PBEsol run on ordered Hf0.25Ti0.75N (Cmmm, no. 65) (remark: doubtful: it includes the strain energy of another functional's geometry) finished: formation energy per atom = -1.93 eV atom⁻¹
PBE run on LaRu2As2 (I4/mmm, no. 139) finished: formation energy per atom = -0.76 eV atom⁻¹